DFT results

## Zr5Si3 (111) surface (I4/mcm)
DFT-r2SCAN results
vacuum work function: 3.88 eV

## CuRh2 (01-11) surface (P-3m1)
DFT-r2SCAN results
vacuum work function: 5.03 eV

## Ta3Ni7 (P-1), (21-3) surface, no spin
r²SCAN+rVV10 results
vacuum work function: 4.89 eV

## Ti2TaGe2 (P4/mbm), (211) surface
DFT-r2SCAN results
vacuum work function: 4.23 eV

## Nb5Si4 (101) surface (P4_12_12)
DFT-r2SCAN results
vacuum work function: 4.69 eV

## NiNb4Si (102) surface (P4/mcc), no spin
DFT-r2SCAN results
vacuum work function: 3.82 eV

## Ti3C2N (Immm), (103) surface
DFT-r2SCAN results
vacuum work function: 3.69 eV

## LaGdO2 (R-3m), (10-17) surface
DFT-r2SCAN results
vacuum work function: 2.58 eV

## AlAu4Cu5 (201) surface (P-1)
DFT-r2SCAN results
vacuum work function: 4.93 eV

## Mn5Ge3 (P63/mcm), (0001) surface
DFT-r2SCAN results
vacuum work function: 3.99 eV

## CoFe4V (110) surface (P4/mmm)
DFT-r2SCAN results
vacuum work function: 4.83 eV

## IrFe5Si2 (112) surface (P-4m2)
DFT-r2SCAN results
vacuum work function: 4.80 eV

## V2SnO6 (110) surface (P4_2/mnm)
DFT-r2SCAN results
vacuum work function: 5.40 eV

## Heusler Zn2AuAg (331) surface
DFT-r2SCAN results
vacuum work function: 4.46 eV

## CoFeZr (031) surface (Imma)
DFT-r2SCAN results
vacuum work function: 3.81 eV

## BeTi4N2 (130) surface (Cmcm)
DFT-r2SCAN results
vacuum work function: 3.84 eV